Simulation summary

compound & space group & method & V/N [A^3/atom] \\
\hline
Hf4PdC3 & R-3m & r²SCAN & 14.1 \\